DFT results

Crystal  Symmetry  System  Functional  Remark  Result
TlCu$_2$NbS$_4$  Ama2  -  HSE06  -  volume 25.2 Å³/atom
Lu$_2$PtAl$_3$  R$\bar{3}$m  -  PBEsol  -  volume 18.1 Å³/atom
KNa$_2$VSe$_4$  I$\bar{4}$2m  -  PBEsol  -  mean electron mass 0.90 m_e
HfPt$_2$Se$_5$Te  P3m1  (0001) biaxial strain, ε$_∥$ = -2.4%, ε$_⊥$ = 0  HISS  -  theoretical band gap 0.34 eV
barium orthogermanate  Fddd  -  r2SCAN+rVV10  -  energy of formation -2.71 eV/atom
CsNCO  R3m  -  LAK  doubtful  hole mass (harmonic mean over directions) 2.737 m_e
Ag$_2$GeSiSe$_4$  Fmm2  -  SevenNet-l3i5 (machine-learned potential)  -  lowest optical phonon at the zone centre (negative if imaginary) 25.95 cm⁻¹
BeZn$_5$O$_6$  P31m  -  r2SCAN  -  mean electron mass 0.26 m_e
Gd$_3$ScN  Pm$\bar{3}$m  -  HSE06  -  net moment 4.87 μB/atom
Ag7Al  Fm-3m  -  PBEsol  -  density of states within about 0.2 eV of the Fermi level 0.229 states/eV per atom; shear modulus (Hill average) 40.85 GPa; Young's modulus (Hill average) 110.0 GPa; elastic constant C11 149.5 GPa; elastic constant C12 104.7 GPa; elastic constant C44 61.01 GPa
Nb$_2$PtAl$_3$  P6$_3$/mmc  at the lattice parameters of Nb$_2$NiAl$_3$  r2SCAN  -  mean distance to the nearest neighbour 2.573 Å; mean distance from the Pt site to its 6 nearest neighbours 2.475 Å
CsPbBr$_2$Cl  Cmc2$_1$  -  PET-OMat-S (machine-learned potential)  -  bulk modulus 15 GPa
Zr$_2$AgIn  P4/mmm  -  OFR2  -  density of states within about 0.2 eV of the Fermi level 0.807 states/eV per atom; mean Fermi velocity 3.556 10⁵ m/s
AgSbSe  Pmn2$_1$  -  PBEsol  -  bulk modulus 66 GPa
rock-salt calcia  Fm$\bar{3}$m  ε_[110] = +3%, uniaxial  PET-OMat-S+D3(BJ) (machine-learned potential)  -  lowest optical phonon at the zone centre (negative if imaginary) 248.5 cm⁻¹
Sc$_3$BiSeTe$_5$  Cm  (100) biaxial strain, ε = -1%  rVV10  -  volume 30.7 Å³/atom